First-principles data

PBEsol run on silver segregated at the Ru(0001)∥Ta-terminated WC-type TaN(0001) coincidence interface, one solute atom per 1.01 nm², matched at 16:13 surface cells, rotated by 13.9°, TaN strained by 2.2% and 2.2% (remark: the same calculation in r2SCAN missed its lab check; an idealized interface, with no sites tried inside the TaN; the conductor would break within itself first) finished: solute-induced change in the work of separation per solute atom in the Rice-Wang model, solute on the Ru side after fracture (negative = embrittling) = -1.00 eV
RPBE run on Ge substituting for Al at the Σ3 (111)[1-10] symmetric tilt grain boundary in CsCl-type RhAl, one solute atom per 0.61 nm² (remark: not checked against measurements; the fracture surfaces are metastable) finished: Rice-Wang change in cleavage work per impurity atom (negative when embrittling), impurity at its minimum-energy site on either cleaved surface = -1.08 eV
RPBE run on Mn in place of Si at the coincidence heterointerface of tetragonal WSi2(110) and Si-terminated zinc-blende (3C) SiC(111), one solute atom per 0.71 nm², matched at 4:9 surface cells, rotated by 0.2°, SiC strained by -1.7% and -2.5% (remark: the same calculation in r2SCAN missed its lab check; an idealized interface, with no sites tried inside the SiC; includes a transfer of charge that parted faces wouldn't have) finished: change in ideal work of separation per segregant atom, Rice-Wang thermodynamic model, segregant on the SiC fracture surface (negative if embrittling) = 0.81 eV
PBEsol run on Sn at the coincidence boundary between Mo (110) and Ru (0001), one solute atom per 1.05 nm², matched at 15:16 surface cells, rotated by 24.7°, Ru strained by 3% and 0.9% (remark: the same calculation in r2SCAN missed its lab check; an idealized interface, with no sites tried inside the Ru) finished: solute-induced change in the work of separation per solute atom in the Rice-Wang model, solute on the Ru side after fracture (negative = embrittling) = -1.39 eV